First-principles data

crystal	symmetry	case	functional	remark	result
W3Ti2CN4	P3m1	-1.5% (0001) biaxial strain	MS2	-	calculated E_g 0.0 eV
Co6WTa	P-6m2	-	PET-OMat-S (machine-learned potential)	-	G_H 123.6 GPa; Young's modulus E in the Hill approximation 317.1 GPa; single-crystal elastic constant C11 422.6 GPa; single-crystal elastic constant C12 173.4 GPa; single-crystal elastic constant C13 136.3 GPa; single-crystal elastic constant C33 446.5 GPa
SnSi2O6	C2	-	GW (G₀W₀@PBE)	-	calculated E_g 6.1 eV
Hg2PCl	R3m	fixed Hg2AsCl cell	PBE	-	average nearest-neighbor distance 2.617 Å; average of the 4 shortest interatomic distances from the P site 2.587 Å
Ga2PAs	P3m1	-	r²SCAN	-	effective mass of electrons 0.14 mₑ
VPF	Cmmm	-	PBE	not the ground state	density of states within about 0.2 eV of the Fermi energy 0.545 states/eV per atom; near-E_F spin polarization 61.58 %; largest atomic spin magnetic moment 1.622 μB
ordered ZnS0.5Se0.5	R3m	-	Stillinger-Weber (force field)	-	atomic volume 21 Å³ per atom
NiCo2Ru3	P4/mmm	-	SevenNet-l3i5 (machine-learned potential)	without LO-TO splitting	ω_max(Γ) 246 1/cm